amorphous In-Ga-Zn oxide (In:Ga:Zn = 3:1:1), O atom (bonded to 2 In and 1 Zn; 3.44 Å from the defect) at interstitial H (charge +1; as a hydroxyl; nearest metals Ga at 2.4 Å, In at 2.6 Å, In at 2.7 Å, Zn at 2.8 Å and In at 3.0 Å) | HSE06 on r2SCAN geometries (remark: such values missed their lab check; a learned potential made the glass) | C_Q (e²qQ/h) of ¹⁷O 5.77 MHz
SiH₃CH₃* → SiH₂CH₃* + H* on Co/Si-terminated CoSi(100) with 1.9 (EtCp) per nm² already adsorbed, supercell area of 1.56 nm² | rev-vdW-DF2 (remark: this method missed its lab check on clean surfaces' barriers; it may split as it lands) | forward activation barrier from the adsorbed reactant 0.15 eV
seventh intermediate in the aqueous cleavage of the Si-N bond of SiF2-NH in the ring SiF2NH(SiH2NH)2 (a cluster model of silicon nitride) by water (helped by H3PO4), 3 further explicit waters, etchant at 1 mol/L, associative path; at this point: adduct | ωB97M-V/SMD//B3LYP-D4 | bond order (Wiberg) of the Si–N linkage to the departing fragment 0.52 | intrinsic atomic orbital (IAO) charge on the Si center 1.89 e | leaving-nitrogen IAO charge -0.96 e | Wiberg bond index (WBI) for the new Si-O bond 0.75
gas-phase dissociative electron attachment e⁻ + AlCl2(StBu) → AlCl2 + StBu⁻ | CCSD(T)//ωB97X-D3(BJ) (remark: not checked against measurements) | 0 K thermochemical limit for the reaction 1.81 eV
m-HfO₂, pair made of La substituting for Hf and In substituting for Hf, charge -1, spin 1/2, about C1 symmetry, nucleus: In with 6 O at 2.08 to 2.26 Å, part of the defect, 2.69 Å from the atom with the most spin | PBEsol on HSE06 geometries (remark: this charge is never the stable one; the isotropic part lacks core polarization) | indium-115 isotropic HFC constant -59.0 MHz | anisotropic ¹¹⁵In hyperfine interaction constant b (A∥ = a + 2b) -0.96 MHz
amorphous indium gallium zinc oxide with an atomic ratio of In:Ga:Zn = 1:3:6, O atom (bonded to 2 Ga and 1 Zn; 4.00 Å from the defect) at an O vacancy holding one H (charge +1; as H on metal; the missing O was bonded to 1 Ga and 3 Zn; nearest metals Zn at 1.6 Å, Ga at 2.3 Å, Zn at 2.5 Å, Ga at 3.0 Å and Zn at 3.2 Å) | LAK on r2SCAN geometries (remark: such values missed their lab check; a learned potential made the glass) | C_Q (e²qQ/h) of ¹⁷O 4.88 MHz
reaction Cu(P(CH3)3)(Cp)* → Cu(P(CH3)3)* + (Cp)* on Al-terminated θ-CuAl2(001) precovered with 15.9 Al per nm², supercell area of 1.83 nm² | optB88-vdW//rev-vdW-DF2 (remark: the same calculation in rev-vdW-DF2 missed its lab check on clean surfaces' barriers; the saddle has no imaginary mode on a rigid slab; the saddle is mainly another motion than the bond's breaking) | transition-state energy relative to the gas-phase reactant -1.89 eV | change in apparent activation energy relative to the clean surface, both measured from the gas phase 0.01 eV
perovskite superlattice with SrTiO₃ and SrSnO₃ layered parallel to the (110) plane, space group P21, fully relaxed cell, 1/1 cation-plane repeat | DFT-PBEsol (remark: not checked against measurements) | calculated energy gap 3.1 eV
the reaction HI* + Cl* → HCl* + I* on Ru(0001) precovered with 5.9 Cl per nm², 1.02 nm² cell | r2SCAN+rVV10//rev-vdW-DF2 (remark: the same calculation in rev-vdW-DF2 missed its lab check on clean surfaces' barriers; the barrier may be too low, as DFT didn't follow the whole path; DFT didn't follow the whole path) | activation barrier with respect to the separately adsorbed reactants 0.65 eV | reverse activation barrier from the separately adsorbed products 1.21 eV
a-Ga-Zn-O (cation ratio Ga:Zn = 1:1), Ga atom (bonded to 4 O; 3.42 Å from the defect) at interstitial H (charge -1; as a hydroxyl; nearest metals Zn at 2.4 Å, Zn at 2.4 Å, Zn at 2.6 Å, Zn at 2.7 Å and Zn at 3.2 Å) | DFT-r2SCAN (remark: such values missed their lab check; a learned potential made the glass; metals trap two of the electrons; includes a lasting rearrangement of the glass) | C_Q(⁷¹Ga) 16.0 MHz | electric-field-gradient (EFG) asymmetry η 0.81
otherwise H-covered Si(110), band of the bend of SiH bonded to three Si (the higher in wavenumber of 2 such; 2 modes per cell) at the reacting site after the step Ge2H6(g) → GeH3* + GeH3* (at two bonded surface atoms (bare Si and bare Ge)), 1.3 nm² cell | DFT-PBEsol (remark: not checked against measurements; the product may have lower forms) | per-cell infrared absorption intensity for light polarized normal to the surface 0.0 km/mol
[Pb(C₆H₄O₂)(OH)]⁻(aq), trigonal pyramidal, singlet, ligand bound by 2 phenolic O; ligand, in any protonation state: catecholate | ωB97M-V/SMD//B3LYP-D4 with 12 explicit outer waters | total charge on the outer waters from IAO population analysis -0.50 e